Calculated properties

At the scalar-relativistic Hartree-Fock level, the isolated neutral Ar–Ti diatomic system (lowest electronic state found, relative to the separate atoms) (remark: not checked against measurements) shows an interaction energy (1.1 Å apart) of 62.64 eV, an interaction energy (1.2 Å apart) of 44.69 eV, an interaction energy (1.3 Å apart) of 32.09 eV, an interaction energy (1.4 Å apart) of 23.17 eV, an interaction energy (1.5 Å apart) of 16.65 eV and an interaction energy (1.6 Å apart) of 11.87 eV.

According to scalar-relativistic LDA, the isolated neutral V–Ag diatomic system (lowest electronic state found, relative to the separate atoms) (remark: not checked against measurements) has an interaction energy (0.6 Å apart) of 998.2 eV, an interaction energy (0.7 Å apart) of 554.5 eV, an interaction energy (0.8 Å apart) of 322.0 eV, an interaction energy (0.9 Å apart) of 195.4 eV, an interaction energy (1 Å apart) of 122.0 eV and an interaction energy (1.1 Å apart) of 77.17 eV.

At the scalar-relativistic PBE0 level, the isolated neutral Mg–Tc diatomic system (lowest electronic state found, relative to the separate atoms) (remark: not checked against measurements) shows an interaction energy (0.5 Å apart) of 1015.3 eV, an interaction energy (0.6 Å apart) of 564.2 eV, an interaction energy (0.7 Å apart) of 340.2 eV, an interaction energy (0.8 Å apart) of 217.5 eV, an interaction energy (0.9 Å apart) of 143.1 eV and an interaction energy (1 Å apart) of 94.23 eV.

At the scalar-relativistic LDA level, the isolated neutral V–As diatomic system (lowest electronic state found, relative to the separate atoms) (remark: not checked against measurements) shows an interaction energy (1.2 Å apart) of 39.24 eV, an interaction energy (1.3 Å apart) of 23.72 eV, an interaction energy (1.4 Å apart) of 13.91 eV, an interaction energy (1.5 Å apart) of 7.517 eV, an interaction energy (1.6 Å apart) of 2.885 eV and an interaction energy (1.8 Å apart) of -1.957 eV.

At the scalar-relativistic PBE0 level, the isolated neutral Ar–Tl diatomic system (lowest electronic state found, relative to the separate atoms) (remark: not checked against measurements; lacks spin-orbit coupling, which matters here) shows an interaction energy (1 Å apart) of 172.4 eV, an interaction energy (1.1 Å apart) of 115.6 eV, an interaction energy (1.2 Å apart) of 78.90 eV, an interaction energy (1.3 Å apart) of 54.42 eV, an interaction energy (1.4 Å apart) of 37.80 eV and an interaction energy (1.5 Å apart) of 26.40 eV.

According to scalar-relativistic r²SCAN, the isolated neutral Fe–I diatomic system (lowest electronic state found, relative to the separate atoms) (remark: not checked against measurements) has an interaction energy (0.7 Å apart) of 654.2 eV, an interaction energy (0.8 Å apart) of 404.3 eV, an interaction energy (0.9 Å apart) of 256.8 eV, an interaction energy (1 Å apart) of 162.5 eV, an interaction energy (1.1 Å apart) of 102.8 eV and an interaction energy (1.2 Å apart) of 66.72 eV.

At the scalar-relativistic CCSD(T) level, the isolated neutral Se–Lu diatomic system (lowest electronic state found, relative to the separate atoms) (remark: not checked against measurements) shows an interaction energy (1.1 Å apart) of 122.4 eV, an interaction energy (1.2 Å apart) of 78.85 eV, an interaction energy (1.4 Å apart) of 33.41 eV, an interaction energy (1.5 Å apart) of 21.23 eV, an interaction energy (1.6 Å apart) of 12.79 eV and an interaction energy (1.8 Å apart) of 2.649 eV.

At the scalar-relativistic Hartree-Fock level, the isolated neutral Kr–Sr diatomic system (lowest electronic state found, relative to the separate atoms) (remark: not checked against measurements) shows an interaction energy (0.3 Å apart) of 8709.8 eV, an interaction energy (0.35 Å apart) of 5881.0 eV, an interaction energy (0.4 Å apart) of 4076.3 eV, an interaction energy (0.45 Å apart) of 2949.6 eV, an interaction energy (0.5 Å apart) of 2205.8 eV and an interaction energy (0.6 Å apart) of 1185.0 eV.

According to scalar-relativistic CCSD(T), the isolated neutral Mg–Os diatomic system (lowest electronic state found, relative to the separate atoms) (remark: not checked against measurements; lacks spin-orbit coupling, which matters here; less sure, as one determinant describes the pair poorly) has an interaction energy (0.9 Å apart) of 170.8 eV.

According to scalar-relativistic r²SCAN, a neutral Na atom interacting with a second neutral Na atom in vacuum (lowest electronic state found, relative to the separate atoms) (remark: not checked against measurements) has an interaction energy (0.35 Å apart) of 846.9 eV, an interaction energy (0.4 Å apart) of 598.6 eV, an interaction energy (0.45 Å apart) of 436.0 eV, an interaction energy (0.5 Å apart) of 327.3 eV, an interaction energy (0.6 Å apart) of 202.7 eV and an interaction energy (0.7 Å apart) of 141.0 eV.

According to scalar-relativistic Hartree-Fock, the isolated neutral Al–As diatomic system (lowest electronic state found, relative to the separate atoms) (remark: not checked against measurements) has an interaction energy (0.2 Å apart) of 8202.1 eV, an interaction energy (0.25 Å apart) of 5146.1 eV, an interaction energy (0.3 Å apart) of 3368.2 eV, an interaction energy (0.35 Å apart) of 2277.4 eV, an interaction energy (0.4 Å apart) of 1595.4 eV and an interaction energy (0.45 Å apart) of 1158.3 eV.

At the scalar-relativistic ωB97M-V level, the isolated neutral P–Ba diatomic system (lowest electronic state found, relative to the separate atoms) (remark: not checked against measurements) shows an interaction energy (1.2 Å apart) of 76.44 eV, an interaction energy (1.3 Å apart) of 51.57 eV, an interaction energy (1.4 Å apart) of 34.05 eV, an interaction energy (1.5 Å apart) of 22.20 eV, an interaction energy (1.6 Å apart) of 14.25 eV and an interaction energy (1.8 Å apart) of 5.213 eV.

According to scalar-relativistic Hartree-Fock, an isolated pair of neutral Zr and Cs atoms (lowest electronic state found, relative to the separate atoms) (remark: not checked against measurements) has an interaction energy (1.4 Å apart) of 68.77 eV, an interaction energy (1.5 Å apart) of 48.82 eV, an interaction energy (1.6 Å apart) of 34.90 eV, an interaction energy (1.8 Å apart) of 18.00 eV, an interaction energy (2 Å apart) of 9.361 eV and an interaction energy (2.2 Å apart) of 4.942 eV.

According to scalar-relativistic LDA, the isolated neutral Mg–Xe diatomic system (lowest electronic state found, relative to the separate atoms) (remark: not checked against measurements) has an interaction energy (3 Å apart) of 0.208 eV, an interaction energy (3.25 Å apart) of 0.056 eV, an interaction energy (3.5 Å apart) of -0.018 eV, an interaction energy (3.75 Å apart) of -0.047 eV and an interaction energy (4 Å apart) of -0.054 eV.

At the scalar-relativistic LDA level, an isolated pair of neutral Rh and Xe atoms (lowest electronic state found, relative to the separate atoms) (remark: not checked against measurements) shows an interaction energy (2.4 Å apart) of -1.188 eV and an interaction energy (2.6 Å apart) of -1.136 eV.

At the scalar-relativistic r²SCAN level, the isolated neutral Ne–Co diatomic system (lowest electronic state found, relative to the separate atoms) (remark: not checked against measurements) shows an interaction energy (0.45 Å apart) of 730.3 eV, an interaction energy (0.5 Å apart) of 523.7 eV and an interaction energy (0.6 Å apart) of 289.7 eV.

At the scalar-relativistic Hartree-Fock level, an isolated pair of neutral Cr and Zn atoms (lowest electronic state found, relative to the separate atoms) (remark: not checked against measurements) shows an interaction energy (2 Å apart) of 2.426 eV, an interaction energy (2.2 Å apart) of 1.251 eV and an interaction energy (2.4 Å apart) of 0.642 eV.

According to scalar-relativistic PBE0, the isolated neutral F–Cu diatomic system (lowest electronic state found, relative to the separate atoms) (remark: not checked against measurements) has an interaction energy (1 Å apart) of 29.68 eV, an interaction energy (1.1 Å apart) of 15.18 eV, an interaction energy (1.2 Å apart) of 6.469 eV, an interaction energy (1.3 Å apart) of 1.378 eV, an interaction energy (1.4 Å apart) of -1.490 eV and an interaction energy (1.5 Å apart) of -3.018 eV.

According to scalar-relativistic Hartree-Fock, the isolated neutral P–Mn diatomic system (lowest electronic state found, relative to the separate atoms) (remark: not checked against measurements) has an interaction energy (1.8 Å apart) of 3.226 eV and an interaction energy (2 Å apart) of 1.209 eV.

According to scalar-relativistic CCSD(T), the isolated neutral V–Pb diatomic system (lowest electronic state found, relative to the separate atoms) (remark: not checked against measurements; lacks spin-orbit coupling, which matters here) has an interaction energy (1 Å apart) of 190.8 eV, an interaction energy (1.1 Å apart) of 127.6 eV, an interaction energy (1.2 Å apart) of 86.12 eV, an interaction energy (1.3 Å apart) of 57.53 eV, an interaction energy (1.4 Å apart) of 38.12 eV and an interaction energy (1.5 Å apart) of 25.19 eV.

At the scalar-relativistic PBE0 level, an isolated pair of neutral Br and Hf atoms (lowest electronic state found, relative to the separate atoms) (remark: not checked against measurements) shows an interaction energy (0.35 Å apart) of 8632.6 eV, an interaction energy (0.4 Å apart) of 5870.4 eV, an interaction energy (0.45 Å apart) of 4132.0 eV, an interaction energy (0.5 Å apart) of 2973.6 eV, an interaction energy (0.6 Å apart) of 1562.6 eV and an interaction energy (0.7 Å apart) of 866.3 eV.

According to scalar-relativistic ωB97M-V, the isolated neutral Na–In diatomic system (lowest electronic state found, relative to the separate atoms) (remark: not checked against measurements) has an interaction energy (0.2 Å apart) of 9778.5 eV, an interaction energy (0.25 Å apart) of 6010.8 eV, an interaction energy (0.3 Å apart) of 3960.9 eV, an interaction energy (0.35 Å apart) of 2763.7 eV, an interaction energy (0.4 Å apart) of 1982.9 eV and an interaction energy (0.45 Å apart) of 1433.1 eV.

According to scalar-relativistic ωB97M-V, the isolated neutral N–Ne diatomic system (lowest electronic state found, relative to the separate atoms) (remark: not checked against measurements) has an interaction energy (0.3 Å apart) of 768.4 eV, an interaction energy (0.35 Å apart) of 539.2 eV, an interaction energy (0.4 Å apart) of 382.3 eV, an interaction energy (0.45 Å apart) of 274.0 eV, an interaction energy (0.5 Å apart) of 198.5 eV and an interaction energy (0.6 Å apart) of 107.7 eV.

According to scalar-relativistic ωB97M-V, the isolated neutral Na–Zr diatomic system (lowest electronic state found, relative to the separate atoms) (remark: not checked against measurements) has an interaction energy (1.8 Å apart) of 4.184 eV, an interaction energy (2 Å apart) of 2.061 eV, an interaction energy (2.2 Å apart) of 0.910 eV, an interaction energy (2.4 Å apart) of 0.229 eV, an interaction energy (2.6 Å apart) of -0.164 eV and an interaction energy (2.8 Å apart) of -0.377 eV.